Q: What does HSE06 give for interstitial H in a stack of orthorhombic Hf0.5Zr0.5O2 between TiN(111) electrodes with 5.6 more O per nm² (2.5 Å from the electrode's outer plane at interface 1, 6.3×10¹³ per cm²) (remark: one site in one model; run without spin; only its sign was checked against measurements)?
A: The electron barrier shift (positive for an increase in effective work function) is 0.18 eV.

Task: estimate the LAK result for interstitial F in a TiN(001)/m-HfO2(010)/TiN(001) stack with an excess of 7.5 O per nm² (separation of 0.6 Å from the electrode's top atomic plane facing interface 1, areal concentration 9.4×10¹³ cm⁻²) (remark: one site in one model; includes a wider rearrangement of the stack; only its sign was checked against measurements).
Answer: electron barrier shift (positive for an increase in effective work function) 0.16 eV

Q: What does GGA-PBEsol give for Si on Zr's site in a stack of orthorhombic Hf0.5Zr0.5O2 between W(001) electrodes with 6.0 more O per nm² (in Hf0.5Zr0.5O2 (orthorhombic), d = 3.5 Å from the electrode surface plane at interface 1, site coordinated to 7 O, 7.5×10¹³ defects per cm²) (remark: one site in one model; the defect moves or rebonds away from this site; includes a wider rearrangement of the stack; another form of the defect shifts it differently; only its sign was checked against measurements)?
A: The electron barrier shift (positive for an increase in effective work function) is -0.28 eV.

Task: estimate the GGA-PBEsol result for an oxygen vacancy in an O-rich W(110)/m-HfO2(010)/W(110) stack (5.6 additional O per nm²) (interface #2, 1.9 Å from the electrode's outermost atomic layer, first shell of 2 Hf and 1 W, 9.4×10¹³/cm²) (remark: one site in one model; only its sign was checked against measurements).
Answer: electron barrier shift (positive for an increase in effective work function) -0.08 eV